| crystal | space group | method | remark | net spin moment [μ_B/atom] |
|---|---|---|---|---|
| AuBeAl | F-43m | DFT (r2SCAN) | - | 0.0 |
| MnBe2B2 (manganese beryllium boride) | I4/mmm | DFT (r2SCAN) | - | 0.0 |
| BaFeAlH6 (barium iron aluminum hydride) | P312 | DFT (r2SCAN) | - | 0.0 |
| LiN3 (lithium nitride) | C2/m | DFT (r2SCAN) | - | 0.0 |
| CaCo2O4 (calcium cobalt oxide) | I41/a | r2SCAN+U | - | 0.0 |
| Na3EuCl6 (sodium europium chloride) | R-3 | DFT (r2SCAN) | the magnetic order is undecided | 0.6 |
| RbNaTe | P63/mmc | r2SCAN+rVV10 | - | 0.0 |
| PbTiGeO5 | Aem2 | DFT (r2SCAN) | - | 0.0 |